{"compound": "Ru6CoNiSi4", "space_group": "Pm", "method": "PBE", "mean bond length between the Co site and its 13 nearest neighbours [Å]": 2.649}
{"compound": "Co2CuAl5", "space_group": "Pm", "method": "PBEsol", "mean bond length between the Co site and its 13 nearest neighbours [Å]": 2.661}
{"compound": "CoVSi2", "space_group": "P21", "method": "PBEsol", "mean bond length between the Co site and its 13 nearest neighbours [Å]": 2.606}